First-principles data

Lu3O4I [P4/mmm] by PET-MAD-S 1.6 (machine-learned potential) => bulk modulus 82 GPa
Hf2NbAl [Cmcm] by DFT-PBEsol => bulk modulus 129 GPa
Ni2BrCl3 [P1], P1 order with 36% unlike pairs by rVV10 (remark: doubtful: it relaxed to a cell whose proportions differ from the given one's by over 8%) => bulk modulus 25 GPa
Cs2InF5 [P4/mmm] by DFT-PBEsol => bulk modulus 21 GPa
Y2ScGaN4 [Cmmm] by PET-OMAD-S (machine-learned potential) => bulk modulus 166 GPa
UIrSb [F-43m] by DFT-PBEsol => bulk modulus 145 GPa
Bi2S2Se [Immm] by DFT-PBEsol => bulk modulus 40 GPa
HfZrPtTe6 [Cm] by rVV10 => bulk modulus 31 GPa
Li3CuI4 [Amm2] by DFT-PBEsol => bulk modulus 21 GPa
C24H15F6O8PSe8 [P-1] by r2SCAN+D3(BJ) => bulk modulus 17 GPa
Zn5CdS2Se4 [P1] by PET-MAD-S 1.6 (machine-learned potential) => bulk modulus 62 GPa
RuPd3Ir2Si3 [Amm2], on the lattice of RuPd3Ni2Si3 by DFT-r2SCAN => bulk modulus 329 GPa